Computed values

the third transition state in the aqueous cleavage of the Si-H bond of Si(SiH3)F2-H (a cluster model of silicon) by OH⁻ with N(CH3)4⁺ (3 further explicit waters, etchant at 1 mol/L, its parts already together, associative path; at this point: 2 H transfers) was studied in ωB97M-V/SMD//B3LYP-D4, where its IAO net charge q(Si) of the central atom equals 1.62 e and its IAO charge on the leaving H equals -0.51 e. Within ωB97M-V/SMD//B3LYP-D4, the third transition state along the aqueous OH⁻ etching pathway of silicon, modeled as Si-Si bond cleavage in the SiF3-SiH2F cluster (3 further explicit waters, etchant at 1 mol/L, associative path; at this point: 2 H transfers) is found to have an IAO net charge q(Si) of the central atom of 2.09 e and an IAO charge on the leaving Si of 0.25 e. the fourth transition state (TS4) of H3PO4 attack on the Si-N bond of the silicon nitride model cluster SiF3-NHSiF3 in water (3 further explicit waters, etchant at 1 mol/L, associative path; at this point: Si-N breaks and H transfer) was studied in ωB97M-V/SMD//B3LYP-D4, where its IAO net charge q(Si) of the central atom equals 2.01 e and its IAO charge on the leaving N equals -1.06 e. Within ωB97M-V/SMD//B3LYP-D4, the third transition state in the aqueous cleavage of the Si-Si bond of Si(OH)2-Si on an edge of a ten-atom cage cut from silicon and capped with H, as on a (100) face (a cluster model of silicon) by OH⁻ with N(CH3)4⁺ (3 further explicit waters, etchant at 1 mol/L, its parts already together, associative path; at this point: H transfer) is found to have an IAO net charge q(Si) of the central atom of 1.57 e and an IAO charge on the leaving Si of -0.18 e. the fourth transition state in the aqueous cleavage of the Si-Si bond of SiH3-SiH3 (a cluster model of silicon) by F⁻ (4 further explicit waters, etchant at 1 mol/L, associative path; at this point: H transfer) was studied in ωB97M-V/SMD//B3LYP-D4, where its IAO net charge q(Si) of the central atom equals 1.05 e and its IAO charge on the leaving Si equals -0.08 e. the third intermediate in the aqueous cleavage of the Si-Si bond of SiF3-SiF3 (a cluster model of silicon) by water (3 further explicit waters, in pure water, associative path; at this point: with the bond broken and a new group on the center) was studied in ωB97M-V/SMD//B3LYP-D4, where its IAO net charge q(Si) of the central atom equals 2.12 e, its IAO charge on the leaving Si equals 0.97 e and its new-bond Si–O Wiberg index equals 0.86. the second TS of H3PO4-promoted hydrolytic Si–Ge bond scission in aqueous SiH(GeH3)(OH)-GeH3 (a molecular model of SiGe) (3 further explicit waters, etchant at 1 mol/L, direct path with no adduct; at this point: 2 H transfers) was studied in ωB97M-V/SMD//B3LYP-D4, where its IAO net charge q(Si) of the central atom equals 1.23 e and its IAO charge on the leaving Ge equals -0.12 e. the fourth intermediate in the aqueous cleavage of the Si-Ge bond of SiF3-Ge(SiH3)3 (a cluster model of SiGe) by OH⁻ (3 further explicit waters, etchant at 1 mol/L, associative path; at this point: with the bond broken and a new group on the center) was studied in ωB97M-V/SMD//B3LYP-D4, where its IAO net charge q(Si) of the central atom equals 2.01 e and its IAO charge on the leaving Ge equals -0.60 e. Within ωB97M-V/SMD//B3LYP-D4, the third transition state along the aqueous OH⁻ etching pathway of silicon, modeled as Si-Si bond cleavage in the SiH(SiH3)2-SiH3 cluster (1 further explicit water, etchant at 1 mol/L, associative path; at this point: H transfer) is found to have an IAO net charge q(Si) of the central atom of 0.69 e and an IAO charge on the leaving Si of -0.03 e. Within ωB97M-V/SMD//B3LYP-D4, the third intermediate in the aqueous cleavage of the Si-Ge bond of Si(OH)3-GeH3 (a cluster model of SiGe) by water (helped by NH3) (3 further explicit waters, etchant at 1 mol/L, associative path; at this point: with the bond broken and a new group on the center) is found to have an IAO net charge q(Si) of the central atom of 1.94 e and an IAO charge on the leaving Ge of -0.35 e. the third transition state in the aqueous cleavage of the Si-Ge bond of SiH2(GeH3)-GeH3 (a cluster model of SiGe) by OH⁻ (6 further explicit waters, etchant at 1 mol/L, associative path; at this point: H transfer) was studied in ωB97M-V/SMD//B3LYP-D4, where its IAO net charge q(Si) of the central atom equals 0.89 e and its IAO charge on the leaving Ge equals -0.07 e.